DFT results

When gaseous PhCHO⁻ (doublet, anion of: benzaldehyde) is calculated with ωB97X-D3(BJ), the highest Hirshfeld spin population on one CH group is 0.22 and the Hirshfeld spin population on the C atom that bears no H is 0.10.
When gaseous styrene⁺ (doublet, cation of: styrene) is calculated with ωB97X-D3(BJ), the highest Hirshfeld spin population on one CH group is 0.24 and the Hirshfeld spin population on the C atom that bears no H is 0.15.
We ran ωB97X-D3(BJ) on gaseous α-terpinene⁺ (doublet, cation of: 1-isopropyl-4-methyl-1,3-cyclohexadiene) and found that its highest Hirshfeld spin population on one CH group is 0.13 and its Hirshfeld spin population on each CH2 group is 0.06.